Calculated properties

Crystal; Space group; Case; Method; Remark; Result
ordered In0.5Al0.5P0.5Sb0.5; P2221; -; HSEsol; -; theoretical smallest direct gap 0.844 eV
Rb2Mg2H4ClF; I4/mmm; -; PBEsol; -; volume 16 Å³/atom
Nb5Cr; P4/mmm; -; r²SCAN; -; volume 17 Å³/atom
HfZrSnS6; R3; -; rVV10; -; formation energy -1.2 eV/atom
Ba2CdB2O6; C2/m; +2% uniaxial strain along [010]; LDA; -; "energy relative to the unstrained cell 2.803 meV/atom; uniaxial stress, positive in tension 3.471 GPa"
MgAgCl3; R-3; -; LDA (VWN); -; mean electron effective mass 0.32 m_e
MgPbF6; R-3; on the lattice of CdPbF6; PBEsol; -; theoretical smallest direct gap 2.858 eV
MgNiCu; Imma; -; PBEsol; without LO-TO splitting; highest zone-center phonon frequency 338 cm-1